Computed values

compound & symmetry & system & theory & remark & result \\
\hline
Ca$_{5}$Cu$_{2}$Cd & Fmmm & - & GGA-PBEsol & - & lattice constant a 11.02 Å; lattice constant b 11.04 Å; lattice constant c 14.50 Å \\
TaSi & P213 & - & BEEF-vdW & - & volume 16.0 Å³/atom \\
Sc2Ti2Sn2O & I4/mmm & neutral N interstitial, 35-atom cell & r2SCAN+D3(BJ)-ATM & - & density of states within about 0.4 eV of the Fermi level 0.731 states/eV per atom \\
Sb$_{2}$Se$_{2}$Te & R3m & Bi-on-Sb substitution (next to 6 Se), 1 in 14 & GW (G₀W₀@r2SCAN) & - & computed widest gap near the Fermi level 0.595 eV; computed gap between filled and empty levels 0.595 eV \\
Al2 Ir1 Mo12 Ni1 & Pmm2 & - & r2SCAN+SOC & doubtful: the average over energy may be far from the value at the Fermi level itself, and can even change the other way & density of states within about 0.4 eV of the Fermi level 0.767 states/eV per atom \\
RhPd$_{3}$(100) surface & I4/mmm & 3.9 Å film & HSE12s & - & density of states within about 0.2 eV of the Fermi level 0.414 states/eV per atom; spin polarisation near the Fermi level -45.57 %; largest spin moment on one atom 1.947 μB \\
Pt$_{5}$Pd$_{2}$Zn & I4/mmm & Au-on-Pt substitution (next to 8 Pt and 4 Zn), 1 in 25 & GGA-PBEsol & - & density of states within about 0.4 eV of the Fermi level 0.988 states/eV per atom \\
ordered Cd$_{0.75}$Zn$_{0.25}$Te$_{0.5}$Se$_{0.5}$ & C2 & - & r²SCAN & - & bulk modulus 49 GPa \\